DFT results

rhombohedral ordered AlP<sub>0.6</sub>As<sub>0.4</sub> (space group R3m) by LDA → theoretical band gap 1.22 eV
monoclinic GeNi<sub>6</sub>Pd<sub>2</sub>Si<sub>7</sub> (space group Pm), uniaxially strained by -1.5% along [010] by MS2 → theoretical band gap 0.00 eV
orthorhombic O<sub>6</sub>Pb<sub>3</sub>Se (space group Cmcm) by HSE06@PBE → theoretical band gap 3.24 eV
trigonal Hf<sub>2</sub>SSe<sub>5</sub>Zr (space group P3m1), uniaxially strained by +0.5% along [0001] by LDA → theoretical band gap 0.31 eV
tetragonal ordered Hf<sub>0.375</sub>Ti<sub>0.625</sub>N (space group P4mm) by PBE → theoretical band gap 0.00 eV
cubic Na<sub>2</sub>O (space group Pn-3m), in the Ag<sub>2</sub>O lattice by r2SCAN → theoretical band gap 1.15 eV
tetragonal Co<sub>6</sub>TaTi (space group P4/mmm), shear strain of +2.25% between the [110] and [001] directions by PBE → theoretical band gap 0.00 eV
tetragonal Al<sub>2</sub>CuMn (space group P4/mmm) by PBEsol → theoretical band gap 0.00 eV
monoclinic BrClPt (space group Cc) by HSE06@PBE → theoretical band gap 2.06 eV
NiAs-type MgSe by PBEsol → theoretical band gap 2.37 eV; vs measured: MgSe (zinc blende, F-43m): band gap 4.05 eV (300 K)
rhombohedral MoSTe (space group R3m) by PBE0@PBE → theoretical band gap 1.38 eV
ordered Ba$_{0.5}$Ca$_{0.5}$TiO$_3$ (space group Fm$\bar{3}$m), on the lattice of BaSrTi2O6 by LDA → theoretical band gap 1.79 eV
LiGaSiO4 (space group I212121), at 3 GPa by r2SCAN → theoretical band gap 4.71 eV
MoPt (space group P-6m2), -3% biaxial strain in the (0001) plane by r2SCAN → theoretical band gap 0.00 eV
tetragonal CGe<sub>3</sub> (space group P-4m2), uniaxially strained by +1% along [100] by PW91 → theoretical band gap 0.00 eV
BiSbNb2Cl16 (space group C2), +2% uniaxial strain along [010] by PBE → theoretical band gap 1.57 eV